| compound | symmetry | system | method | remark | result |
|---|---|---|---|---|---|
| Cr3C2 | Pnma | at 4.5 GPa | GGA-PBEsol | - | average DOS within approximately ±0.4 eV of the Fermi level 0.671 states/eV per atom |
| Sn5Pb4Si3 | P3m1 | - | vdW-DF3-opt2 | - | average DOS within approximately ±0.4 eV of the Fermi level 0.247 states/eV per atom |
| LiNa₂F₄ | Fd-3m, no. 227 | - | GGA-PBEsol | - | average DOS within approximately ±0.4 eV of the Fermi level 1.827 states/eV per atom |
| Sn4S5Te3 | P3m1 | +1% uniaxial strain along [1-100] | HSE06+D3(BJ) | - | average DOS within approximately ±0.4 eV of the Fermi level 0.170 states/eV per atom |
| Zr₂Pt₂Se₅Te₃ | Pm, no. 6 | under uniaxial strain of +0.8% in the [100] direction | rev-vdW-DF2 | - | average DOS within approximately ±0.4 eV of the Fermi level 0.285 states/eV per atom; E_strain 0.364 meV per atom; uniaxial stress σ (positive in tension) 0.594 GPa |
| La2Y4Au4ZnAgIn6 | Imm2 | - | HISS | - | average DOS within approximately ±0.4 eV of the Fermi level 0.342 states/eV per atom |
| Zr₂NbReS₈ | Imm2, no. 44 | under uniaxial strain of +1.5% in the [001] direction | BEEF-vdW | - | average DOS within approximately ±0.4 eV of the Fermi level 0.301 states/eV per atom |
| MgPd₂Zn | Pm-3m, no. 221 | - | DFT-LDA | doubtful: the k-mesh, or the interpolation on it, may be too coarse | average DOS within approximately ±0.4 eV of the Fermi level 0.346 states/eV per atom |
| NbWMn₄ | P-3m1, no. 164 | +1% equibiaxial strain in (0001) | GGA-PBEsol | doubtful: the average over energy may be far from the value at the Fermi level itself, and can even change the other way | average DOS within approximately ±0.4 eV of the Fermi level 1.392 states/eV per atom |
| Hf₄Se₇Te | P3m1, no. 156 | -1.5% equibiaxial strain in (0001) | r2SCAN+D3(BJ) | - | average DOS within approximately ±0.4 eV of the Fermi level 0.155 states/eV per atom; E_strain 5.319 meV per atom; ⟨σ_∥⟩ (tension positive) -2.215 GPa |
| Fe₂Pd₃Au | P4/mmm, no. 123 | ferromagnetic | GGA-PBEsol | - | average DOS within approximately ±0.4 eV of the Fermi level 0.741 states/eV per atom; spin polarization P close to the Fermi level -54.00 %; largest atomic spin magnetic moment 2.942 Bohr magnetons |
| Lu₉ZnGa₂ | Cmmm, no. 65 | - | r²SCAN | - | average DOS within approximately ±0.4 eV of the Fermi level 0.921 states/eV per atom; polycrystalline shear modulus in the Voigt-Reuss-Hill approximation 38.87 GPa; VRH-averaged elastic modulus E 95.17 GPa; ν_H 0.224; longitudinal acoustic velocity (polycrystalline average) 3.346 km/s; transverse wave speed c_T in a polycrystalline solid 1.995 km/s |
| Ti₂Ta₃Si₄ | P2₁/c, no. 14 | - | GAM | - | average DOS within approximately ±0.4 eV of the Fermi level 0.431 states/eV per atom |
| VFeAs₂ | Pmc2₁, no. 26 | FM configuration | TM | - | average DOS within approximately ±0.4 eV of the Fermi level 0.743 states/eV per atom; spin polarization P close to the Fermi level -9.77 %; largest atomic spin magnetic moment 1.262 Bohr magnetons |
| Ti₂Cr₆C₄AsP₃ | Cm, no. 8 | - | HSE12s | - | average DOS within approximately ±0.4 eV of the Fermi level 0.261 states/eV per atom; spin polarization P close to the Fermi level 10.82 %; largest atomic spin magnetic moment 2.848 Bohr magnetons |
| WCr₂PtC | P4/mmm, no. 123 | +1% equibiaxial strain in (001) | r2SCAN+rVV10 | - | average DOS within approximately ±0.4 eV of the Fermi level 0.680 states/eV per atom; largest atomic spin magnetic moment 1.921 Bohr magnetons; E_strain 4.131 meV per atom; ⟨σ_∥⟩ (tension positive) 5.043 GPa |
| TiVO₄ | I4₁md, no. 109 | under uniaxial strain of -1% in the [100] direction | AM05 | - | average DOS within approximately ±0.4 eV of the Fermi level 0.335 states/eV per atom; spin polarization P close to the Fermi level 89.97 %; largest atomic spin magnetic moment 0.958 Bohr magnetons |
| Ta₂WZrSe₈ | P-6m2, no. 187 | - | r2SCAN+rVV10 | - | average DOS within approximately ±0.4 eV of the Fermi level 0.401 states/eV per atom |
| Ti10ON | P-1 | - | DFT-LDA | - | average DOS within approximately ±0.4 eV of the Fermi level 0.940 states/eV per atom |
| Ba₂Cu₂BiAs | P-6m2, no. 187 | at p = 0.5 GPa | r²SCAN | - | average DOS within approximately ±0.4 eV of the Fermi level 0.173 states/eV per atom |
| Sn₃Bi₂Se₃Te₃ | C2/m, no. 12 | +1% equibiaxial strain in (010) | EV93 | - | average DOS within approximately ±0.4 eV of the Fermi level 0.289 states/eV per atom |
| Y₄Ge₃ | I-43d, no. 220 | at p = 1.5 GPa | TM | doubtful: the average over energy may be far from the value at the Fermi level itself, and can even change the other way | average DOS within approximately ±0.4 eV of the Fermi level 0.405 states/eV per atom |
| CoPtNi₃Al₅ | I4mm, no. 107 | - | r²SCAN | - | average DOS within approximately ±0.4 eV of the Fermi level 0.483 states/eV per atom |
| EuZn | Pnma, no. 62 | - | HSE12s | - | average DOS within approximately ±0.4 eV of the Fermi level 0.742 states/eV per atom; spin polarization P close to the Fermi level 24.75 %; largest atomic spin magnetic moment 7.106 Bohr magnetons |
| MnPd7 | R-3m | - | DFT-LDA | - | average DOS within approximately ±0.4 eV of the Fermi level 1.297 states/eV per atom; largest atomic spin magnetic moment 3.807 Bohr magnetons |
| Sn₃Pb₃C₄Ge₂ | Pmm2, no. 25 | - | r²SCAN | - | average DOS within approximately ±0.4 eV of the Fermi level 0.140 states/eV per atom |
| Ba2MnNbO6 | Fm-3m | spins alternating (111) planes | rMGGAC | - | average DOS within approximately ±0.4 eV of the Fermi level 0.261 states/eV per atom; largest atomic spin magnetic moment 3.770 Bohr magnetons |
| BaSr3Au4Si4 | C2/m | - | GGA-PBEsol | - | average DOS within approximately ±0.4 eV of the Fermi level 0.632 states/eV per atom |
| Ba5Ga5Sn | P-6m2 | +1.2% biaxial strain in the (0001) plane | HSE | - | average DOS within approximately ±0.4 eV of the Fermi level 0.307 states/eV per atom; E_strain 2.503 meV per atom; ⟨σ_∥⟩ (tension positive) 0.842 GPa |
| Cs₂CrClBr₅ | I4mm, no. 107 | ferromagnetic (110) sheets with alternating magnetization | MGGAC | - | average DOS within approximately ±0.4 eV of the Fermi level 1.361 states/eV per atom; spin polarization P close to the Fermi level -1.69 %; largest atomic spin magnetic moment 2.852 Bohr magnetons |
| Nb₄MoGa | P4/mcc, no. 124 | using the Hf₄MoGa cell parameters | HSE | - | average DOS within approximately ±0.4 eV of the Fermi level 0.835 states/eV per atom |
| La₄Pb₃ | R-3, no. 148 | - | HSE | doubtful: this method may have relaxed the cell to another structure than the given one | average DOS within approximately ±0.4 eV of the Fermi level 0.328 states/eV per atom |